Q: What does PET-OMat-S (machine-learned potential) give for tetragonal Sn3NiEu (I4mm, no. 107) (+1.6% biaxial strain in the (001) plane)?
A: The strain energy Es is 3.719 meV/atom and the average in-plane normal stress (+ tensile, − compressive) is 1.509 GPa.

Task: estimate the vdW-DF result for PbHg3SSe3 (P3m1) (-3% biaxial strain in the (0001) plane).
Answer: strain energy Es 11.31 meV/atom and average in-plane normal stress (+ tensile, − compressive) -1.798 GPa

Q: What does r²SCAN give for monoclinic ordered Zr0.5Ti0.5O2 (P2/c, no. 13) (-3% biaxial strain in the (010) plane) (remark: doubtful)?
A: The strain energy Es is 29.14 meV/atom.

Task: estimate the r2SCAN+D3(BJ) result for triclinic C8H16N2O8S2 (P-1, no. 2) (-1.5% uniaxial strain along [001]).
Answer: strain energy Es 0.060 meV/atom and uniaxial tensile stress (negative in compression) -0.282 GPa

Q: What does CHGNet 0.3.0 (machine-learned potential) give for trigonal BaSi2 (-2% uniaxial strain along [1-100])?
A: The strain energy Es is 0.806 meV/atom and the uniaxial tensile stress (negative in compression) is -0.548 GPa.

Q: What does PET-OMAD-S+D3(BJ) (machine-learned potential) give for O1-NiO2 (P-3m1) (+1.6% uniaxial strain along [1-100])?
A: The strain energy Es is 2.167 meV/atom and the uniaxial tensile stress (negative in compression) is 4.639 GPa.

Task: estimate the MEAM (force field) result for hexagonal Co3V (P6_3/mmc, no. 194) (+1.5% biaxial strain in the (0001) plane).
Answer: strain energy Es 4.560 meV/atom and average in-plane normal stress (+ tensile, − compressive) 4.231 GPa

Q: What does CHGNet 0.3.0 (machine-learned potential) give for orthorhombic Y2S3 (Fddd, no. 70) (-2% biaxial strain in the (001) plane)?
A: The strain energy Es is 3.308 meV/atom and the average in-plane normal stress (+ tensile, − compressive) is -1.017 GPa.

Task: estimate the rVV10 result for graphite (C) (P6_3/mmc, no. 194) (+3% shear strain between [11-20] and [0001]).
Answer: strain energy Es 0.107 meV/atom and shear stress 0.129 GPa

Task: estimate the HSE result for rock salt NbC (+2.25% shear strain between [110] and [001]).
Answer: strain energy Es 3.805 meV/atom and shear stress 4.614 GPa

Q: What does rigid-ion Morse (force field) give for BaCaTi2O6 (Amm2) (-3% biaxial strain in the (010) plane) (remark: doubtful)?
A: The strain energy Es is 25.79 meV/atom and the average in-plane normal stress (+ tensile, − compressive) is -11.89 GPa.

Task: estimate the r²SCAN result for tetragonal Al5RhZr (P4/mmm, no. 123) (-2.4% biaxial strain in the (100) plane) (remark: doubtful).
Answer: strain energy Es 19.07 meV/atom

Task: estimate the PET-OMat-S+D3(BJ) (machine-learned potential) result for hexagonal Y2O3 (P-3m1, no. 164) (-3% uniaxial strain along [11-20]).
Answer: strain energy Es 2.588 meV/atom and uniaxial tensile stress (negative in compression) -1.963 GPa

Q: What does PET-OMAD-S (machine-learned potential) give for cubic AlNiTi6 (Pm-3, no. 200) (-1% biaxial strain in the (001) plane)?
A: The strain energy Es is 2.195 meV/atom and the average in-plane normal stress (+ tensile, − compressive) is -2.344 GPa.

Task: estimate the GFN1-xTB (tight binding) result for In3AlP3As (P3m1) (-0.75% biaxial strain in the (0001) plane).
Answer: strain energy Es 1.035 meV/atom and average in-plane normal stress (+ tensile, − compressive) -0.884 GPa

Task: estimate the optB88-vdW result for tetragonal PtRbCsH4 (I-4m2, no. 119) (+2% uniaxial strain along [100]).
Answer: strain energy Es 0.245 meV/atom and uniaxial tensile stress (negative in compression) 0.178 GPa

Task: estimate the HSE result for orthorhombic Co3MoW2 (Pmm2, no. 25) (+1.2% biaxial strain in the (010) plane).
Answer: strain energy Es 4.207 meV/atom and average in-plane normal stress (+ tensile, − compressive) 4.047 GPa

Q: What does PET-OMat-S (machine-learned potential) give for rhombohedral Pb3MgSe2Te2 (R3m, no. 160) (-1% biaxial strain in the (10-10) plane)?
A: The strain energy Es is 1.106 meV/atom and the average in-plane normal stress (+ tensile, − compressive) is -0.610 GPa.

Q: What does PET-MAD-S 1.6+D3(BJ) (machine-learned potential) give for Li2SiO3 (Cmc21) (+1.2% uniaxial strain along [010])?
A: The strain energy Es is 0.537 meV/atom and the uniaxial tensile stress (negative in compression) is 1.516 GPa.

Q: What does PET-OMAD-S (machine-learned potential) give for MnP-type NiGe (+1.5% shear strain between [010] and [100])?
A: The strain energy Es is 0.996 meV/atom and the shear stress is 1.640 GPa.

Task: estimate the PET-OMAD-S (machine-learned potential) result for In4SbSe3 (I4/mmm) (+1% biaxial strain in the (001) plane, other dimensions held).
Answer: strain energy Es 1.989 meV/atom and average in-plane normal stress (+ tensile, − compressive) 1.223 GPa

Q: What does PET-OMat-S (machine-learned potential) give for Hf2Ti2IrCu (P4/mmm) (-3.6% biaxial strain in the (001) plane)?
A: The strain energy Es is 23.95 meV/atom and the average in-plane normal stress (+ tensile, − compressive) is -6.488 GPa.

Q: What does GGA-PBEsol give for orthorhombic AgTeS2 (Pmn2_1, no. 31) (+2% biaxial strain in the (010) plane)?
A: The strain energy Es is 2.982 meV/atom and the average in-plane normal stress (+ tensile, − compressive) is 0.999 GPa.

Q: What does r²SCAN give for tetragonal WO3 (P-42_1m, no. 113) (-2.4% uniaxial strain along [001], other dimensions held)?
A: The strain energy Es is 6.475 meV/atom and the uniaxial tensile stress (negative in compression) is -5.933 GPa.